Calculated properties

vdW-DF3-opt2 gives PbHfN2 [P-3m1] a work function difference ΔΦ between the two faces of a free-standing layer of 0.00 eV.